Relaxed structures from a DFT study of rock-salt MgO with 2 Ge for Mg and 2 Mg vacancies in 16 formula units; lowest arrangement found, stress-free

They can include metastable forms, forms that only their symmetry keeps from distorting, and reference structures, such as a clean host or a free molecule. Many lattices were held, and may come from another functional. Learned potentials proposed many of the starting structures, and made any amorphous part.

A crystal, started in the rock salt structure (GeMg6O8), relaxed in PBEsol with the lattice free:
{"group": "P4mm", "cell": {"a": 5.971, "c": 4.151}, "sites": [["Ge", "1b", 0.5, 0.5, 0.4852], ["Mg", "2c", 0, 0.5, 0.5036], ["Mg", "4d", 0.2354, 0.2354, 0.0018], ["O", "1a", 0, 0, 0.0025], ["O", "1b", 0.5, 0.5, 0.0134], ["O", "2c", 0, 0.5, 0.0036], ["O", "4d", 0.2791, 0.2791, 0.5042]]}

A crystal, started in the rock salt structure (GeMg6O8), relaxed in r2SCAN+rVV10 with the lattice free:
{"group": "P4mm", "cell": {"a": 5.946, "c": 4.111}, "sites": [["Ge", "1b", 0.5, 0.5, 0.4961], ["Mg", "2c", 0, 0.5, 0.503], ["Mg", "4d", 0.2349, 0.2349, 0.0024], ["O", "1a", 0, 0, 0.0026], ["O", "1b", 0.5, 0.5, 0.0066], ["O", "2c", 0, 0.5, 0.003], ["O", "4d", 0.2787, 0.2787, 0.5032]]}

A crystal, started in the rock salt structure (GeMg6O8), relaxed in LDA with the lattice free:
{"group": "P4/mmm", "cell": {"a": 5.914, "c": 4.086}, "sites": [["Ge", "1d", 0.5, 0.5, 0.5], ["Mg", "2e", 0, 0.5, 0.5], ["Mg", "4j", 0.235, 0.235, 0], ["O", "1a", 0, 0, 0], ["O", "1c", 0.5, 0.5, 0], ["O", "2f", 0, 0.5, 0], ["O", "4k", 0.2785, 0.2785, 0.5]]}
